First-principles data

lone tungsten adatom on suspended monolayer graphene with a carbon monovacancy, adsorption minimum, periodically repeated 71-atom sheet by r2SCAN+rVV10 → φ on the metal-atom side 3.59 eV